DFT results

Ba3InO5 (space group I4/mcm) by DFT-PBEsol -> volume 17.7 Å³/atom
LiAlSn2O6 (space group R3) by SevenNet-0+D3(BJ) (machine-learned potential) -> volume 10.7 Å³/atom
Sc4InAlN6 (space group C2/m) by hybrid DFT (HSE06) -> calculated smallest direct gap 2.841 eV
Al2Si2O7 (space group C2/m) by AM05 -> hole mass (harmonic mean over directions) 1.919 m_e
Li3YSc2S3Te3 (space group P31m), +1.6% biaxial strain in the (10-10) plane by HISS -> calculated band gap 2.29 eV
ordered Cd0.25Hg0.25Zn0.5Se (space group R3m) by DFT-PBEsol -> lowest optical phonon at the zone centre (negative if imaginary) 23.07 cm⁻¹
InB2AsSb2 (space group P3m1) by MACE-MPA-0 (machine-learned potential) -> shear modulus (Hill average) 12.20 GPa, Young's modulus (Hill average) 33.35 GPa, elastic constant C11 100.6 GPa, elastic constant C12 46.52 GPa, elastic constant C13 17.06 GPa, elastic constant C33 49.11 GPa
MoNi3 (space group P6_3/mmc) by DFT (r2SCAN) -> resistivity from phonons at 300 K (in the basal plane) 24.63 μΩ cm, resistivity from phonons at 300 K (along c) 100.2 μΩ cm, electron-phonon coupling constant λ 0.494, electrons' mean free path at 300 K 4.228 nm
CsRbHCl (space group R3m), -0.8% biaxial strain in the (0001) plane by DFT (r2SCAN) -> lowest optical phonon at the zone centre (negative if imaginary) 51.03 cm⁻¹
ordered SbSeBr0.75Cl0.25 (space group Cm) by HSE06+D3(BJ) -> calculated band gap 1.38 eV
VMn2Al (space group I4/mmm) by SevenNet-0 (machine-learned potential) -> volume 12.3 Å³/atom
TiV2Mo9 (space group Immm) by WC -> volume 15.0 Å³/atom